Q: What does MACE-MPA-0 (machine-learned potential) give for a neutral Cd vacancy (site 3 of 3) in Cd3Zn4Te7 in R3m (42-atom cell, from the pure elements)?
A: The energy of formation is 1.70 eV.

Q: What does HSE06 hybrid DFT give for neutral interstitial hydrogen (H_i) in rhombohedral Ag3TiF7 in R3m, No. 160 (relative to the pure elements, supercell of 33 atoms) (remark: doubtful: it includes the strain energy of another functional's geometry)?
A: The energy of formation is 0.93 eV.

Task: estimate the r2SCAN meta-GGA result for a neutral O vacancy (next to 1 Cd, 2 Mg and 3 Zn) in MgCdZn2O4 in P2/m (32-atom cell, from the pure elements).
Answer: energy of formation 4.49 eV

Task: estimate the r2SCAN meta-GGA result for a neutral chromium antisite on the platinum site (Cr_Pt) in tetragonal CrPt in P4/mmm, No. 123 (32-atom cell, Cr-rich growth conditions) (remark: not the ground state; doubtful: it includes the strain energy of another functional's geometry).
Answer: energy of formation -0.40 eV

Task: estimate the r2SCAN+D3(BJ) result for a neutral missing tellurium atom (v_Te) (6-fold site) in rhombohedral Pd2Te3 in R-3m, No. 166 (35-atom cell, Pd-rich growth conditions).
Answer: energy of formation 1.25 eV

Task: estimate the r2SCAN+D3(BJ)-ATM result for a neutral missing potassium atom (v_K) in monoclinic KCuH2 in C2/m, No. 12 (relative to the pure elements, supercell of 32 atoms).
Answer: energy of formation 2.04 eV

Q: What does r2SCAN+D3(BJ) give for a neutral missing aluminum atom (v_Al) (site 1 of 2) in tetragonal HgAl2Po4 in I-4, No. 82 (relative to the pure elements, supercell of 35 atoms) (remark: doubtful: it includes the strain energy of another functional's geometry)?
A: The energy of formation is 2.39 eV.

Q: What does DFT-LDA give for a neutral As vacancy (site 3 of 7) in In7GaPAs7 in P1 (32-atom cell, from the pure elements) (remark: doubtful: it includes the strain energy of another functional's geometry)?
A: The energy of formation is 2.50 eV.

Q: What does HSE06 hybrid DFT give for a neutral missing nickel atom (v_Ni) in cubic Mo3Ni in Pm-3n, No. 223 (32-atom cell, Mo-rich growth conditions) (remark: doubtful: it includes the strain energy of another functional's geometry)?
A: The energy of formation is 3.50 eV.

Q: What does DFT-LDA give for a neutral missing magnesium atom (v_Mg) in cubic Mg6GaO8 in Fm-3m, No. 225 (relative to the pure elements, supercell of 30 atoms) (remark: doubtful: it includes the strain energy of another functional's geometry)?
A: The energy of formation is 9.39 eV.

Task: estimate the DFT (PBEsol) result for a neutral missing cesium atom (v_Cs) (5-fold site) in monoclinic Cs2BeO2 in C2/m, No. 12 (relative to the pure elements, supercell of 30 atoms).
Answer: energy of formation 2.83 eV

Task: estimate the DFT (PBEsol) result for a neutral boron antisite on the aluminum site (B_Al) in rhombohedral AlBN2 in R3m, No. 160 (relative to the pure elements, supercell of 52 atoms).
Answer: energy of formation -0.18 eV

Q: What does MACE-MPA-0 (machine-learned potential) give for neutral interstitial oxygen (O_i) in monoclinic Mg2Ru2P in C2/m, No. 12 (relative to the pure elements, supercell of 30 atoms)?
A: The energy of formation is -1.94 eV.

Q: What does HSE06 hybrid DFT give for a neutral yttrium interstitial (Y_i) in hexagonal LaY2In6 in P6/mmm, No. 191 (relative to the pure elements, supercell of 27 atoms) (remark: doubtful: it includes the strain energy of another functional's geometry)?
A: The energy of formation is 2.89 eV.

Q: What does DFT (PBEsol) give for a neutral Rh vacancy in Hf3Rh2CuGaAl2 in Cm (27-atom cell, from the pure elements)?
A: The energy of formation is 2.77 eV.

Q: What does DFT (PBEsol) give for a neutral missing oxygen atom (v_O) (site 2 of 4) in NaNbO3 (phase Q) (relative to the pure elements, supercell of 40 atoms) (remark: doubtful: a label or description may not fit the structure that was computed)?
A: The energy of formation is 5.12 eV.

Task: estimate the HSE06 hybrid DFT result for neutral interstitial oxygen (O_i) in tetragonal Nb2Pd9Zn in P4/mmm, No. 123 (relative to the pure elements, supercell of 24 atoms) (remark: doubtful: it includes the strain energy of another functional's geometry).
Answer: energy of formation -0.34 eV

Q: What does r2SCAN+SOC give for a neutral silver antisite on the gallium site (Ag_Ga) (site 1 of 2) in tetragonal Ag12Ga3Sn in P4/mmm, No. 123 (relative to the pure elements, supercell of 32 atoms) (remark: doubtful: it includes the strain energy of another functional's geometry)?
A: The energy of formation is -0.23 eV.

Task: estimate the r2SCAN+rVV10 result for a neutral tungsten interstitial (W_i) in trigonal NbW3Se5Te3 in P3m1, No. 156 (relative to the pure elements, supercell of 36 atoms).
Answer: energy of formation 3.35 eV

Q: What does SevenNet-0 (machine-learned potential) give for a neutral bismuth antisite on the gold site (Bi_Au) in rhombohedral Pd3AuBi2Sb6 in R-3, No. 148 (relative to the pure elements, supercell of 48 atoms)?
A: The energy of formation is 0.47 eV.

Task: estimate the N12 result for a neutral missing niobium atom (v_Nb) (next to 6 Mn, 6 Nb and 2 Ru) in orthorhombic Nb6Mn5Ru in Immm, No. 71 (relative to the pure elements, supercell of 24 atoms) (remark: doubtful: it includes the strain energy of another functional's geometry).
Answer: energy of formation 3.64 eV

Q: What does HSE06 hybrid DFT give for a neutral missing lead atom (v_Pb) (next to 6 Se) in triclinic MgPb5S2Se4 in P-1, No. 2 (relative to the pure elements, supercell of 36 atoms) (remark: doubtful: it includes the strain energy of another functional's geometry)?
A: The energy of formation is 2.32 eV.

Q: What does HSE06 hybrid DFT give for a neutral Ge vacancy (12-fold site) in Sc10Ge4N3 in I4/mmm (34-atom cell, from the pure elements) (remark: doubtful: it includes the strain energy of another functional's geometry)?
A: The energy of formation is 3.77 eV.

Task: estimate the PET-OMat-S (machine-learned potential) result for a neutral iridium antisite on the platinum site (Ir_Pt) in monoclinic La8RuIrPt2 in P2/m, No. 10 (relative to the pure elements, supercell of 24 atoms).
Answer: energy of formation 0.44 eV

Q: What does HSE06 hybrid DFT give for a neutral missing sulfur atom (v_S) (next to 1 Ta) in a sheet of TaSnPtS6 (relative to the pure elements, supercell of 27 atoms) (remark: doubtful: it includes the strain energy of another functional's geometry)?
A: The energy of formation is 1.50 eV.

Task: estimate the DFT (PBEsol) result for a neutral tungsten antisite on the molybdenum site (W_Mo) in tetragonal ordered NbW0.5Mo0.5 in P4/mmm, No. 123 (relative to the pure elements, supercell of 32 atoms).
Answer: energy of formation 0.17 eV

Q: What does r2SCAN meta-GGA give for a neutral Ru vacancy in YRuP in P-62m (27-atom cell, from the pure elements)?
A: The energy of formation is 0.82 eV.

Task: estimate the PET-OMAD-S (machine-learned potential) result for a neutral zirconium interstitial (Zr_i) in tetragonal Zr2Cu2GeSiP2 in P-4m2, No. 115 (relative to the pure elements, supercell of 32 atoms).
Answer: energy of formation 4.66 eV

Task: estimate the SevenNet-l3i5 (machine-learned potential) result for a neutral Mn-on-Ni antisite (site 2 of 5) in VMnNi14 in P4/mmm (32-atom cell, from the pure elements).
Answer: energy of formation -0.33 eV

Q: What does SevenNet-0 (machine-learned potential) give for a neutral palladium antisite on the silver site (Pd_Ag) in trigonal ScPd2AgGa2 in P-3m1, No. 164 (relative to the pure elements, supercell of 36 atoms)?
A: The energy of formation is -0.95 eV.

Task: estimate the rVV10 result for a neutral missing selenium atom (v_Se) (site 2 of 2) in triclinic Hf2S2SeTe in P1, No. 1 (relative to the pure elements, supercell of 24 atoms) (remark: doubtful: it relaxed to a cell whose proportions differ from the given one's by over 8%).
Answer: energy of formation 3.55 eV

Q: What does PET-OMat-S (machine-learned potential) give for a neutral copper antisite on the tin site (Cu_Sn) (site 2 of 3) in trigonal Ni3Au2CuSn6 in P-3m1, No. 164 (relative to the pure elements, supercell of 36 atoms)?
A: The energy of formation is 1.12 eV.